Computed values

otherwise clean Si(001)-2×1 with one Sb atom at the nearest like top-layer site not bonded to the site, reaction Cl* + H* → HCl(g) (recombinative desorption) at the two atoms of one dimer (Si-Cl and Si-H), 2.36 nm² cell by r²SCAN+rVV10 → zero-point energy correction to the reaction energy to the separated products -0.08 eV
amorphous SiCN:H with a hydrogen content of 21 at.% (simulation cell Si46N32C26H28), reaction Si-C + H2O → Si-OH + H-C of one molecule with one Si-C bond, at one 2.08 Å bond picked as typical, with the attacked Si bonded to 1 H, 1 N and 2 C, and the leaving C to 1 H and 3 Si at angles of 93°, 120° and 138° to the bond by r²SCAN+rVV10 (remark: the glass is a bond-switching model; other bonds change too; this glass's gap and easiest reactions may be those of defects) → ZPE correction to ΔE_rxn (relative to the separated gas molecule and glass) 0.16 eV
fluorine-terminated silicon (110) with one Si-F bond per top-layer atom, etch step (*Si)SiF3 + HF(g) → *SiH + SiF4(g) (HF breaking the last Si-Si back bond; once the site has reacted with 2 F2), 1.25 nm² cell by r²SCAN+rVV10 (remark: may include the relief of strain in an etched pit) → zero-point energy correction to the reaction energy from separated reactants to separated products 0.01 eV
amorphous SiO2 with 4.1 Si-CH3 per nm², etch step (*O)3Si(CH3) + HF(g) + NH3(g) → (*O)3SiF + CH4(g) + NH3(g) (HF replacing CH3, with NH3 as the proton's relay), at the Si that starts bonded to O at 1.61, O at 1.64, O at 1.66 and C at 1.84 Å, whose 1.84 Å bond breaks, 1.45 nm² cell by r²SCAN+rVV10 (remark: may include the release of crowding strain; one patch of a glass that a learned potential made; one site of one small amorphous model) → zero-point energy correction to the reaction energy from separated reactants to separated products 0.04 eV
otherwise clean Si(001)-(2×1) with a Ge top layer, reaction GaCH3* → Ga* + CH3* (decomposition of an adsorbed fragment; the group's CH3 moves to a surface Ge atom that is two bonds from its site) bridging the two atoms of one dimer (Ge and Ge), 2.36 nm² cell by r²SCAN+rVV10 (remark: the initial surface has a lower form; the surface rearranged as it relaxed) → zero-point energy correction to the reaction energy 0.03 eV
fluorinated α-Al2O3(0001), with 15.3 F per nm², ligand transfer F* + SiCl4 → Cl* + SiFCl3, which hands Cl to a top Al atom (originally bonded to 3 O and 3 F; already with 1 Cl in place of as many F), 1.37 nm² cell by r²SCAN+rVV10 (remark: a surface atom is also pulled from its site; the product has a lower form) → zero-point energy correction to the reaction energy, from separated reactants to separated products -0.02 eV
hydroxylated m-HfO2(-111) with 2.3 terminal and 2.3 bridging OH groups per nm², reaction O-H* + (O)2Hf(NMe2)2* → (O)3Hf(NMe2)* + HNMe2 (later ligand exchange; following O-H* + Hf(NMe2)4 → O-Hf(NMe2)3* + HNMe2 and then O-H* + O-Hf(NMe2)3* → (O)2Hf(NMe2)2* + HNMe2; the grafted Hf is bonded to four O of the surface), 1.31 nm² cell by r²SCAN+rVV10 (remark: may be largely strain; the initial surface has a lower form) → zero-point energy correction to the reaction energy to the separated products 0.01 eV
otherwise H-covered 4H-SiC(0001), reaction SiH2Cl2(g) → SiHCl2* + H* (dissociative adsorption) at two neighbouring top atoms (bare Si and bare Si), 0.98 nm² cell by r²SCAN+rVV10 (remark: its electronic state is in doubt) → ΔE_ZPE of the product state, referenced to the separated reactants 0.05 eV